Computed values

We ran HSE06 on CuLu8Na7S16 (space group Cm) and found that its total magnetic moment per atom is 0.0 Bohr magnetons per atom.
We ran r2SCAN+rVV10 on CaCo2Si2 (space group I4/mmm) and found that its total magnetic moment per atom is 0.0 Bohr magnetons per atom.
We ran r2SCAN+rVV10 on LaSiBr (space group P-3m1) and found that its total magnetic moment per atom is 0.0 Bohr magnetons per atom.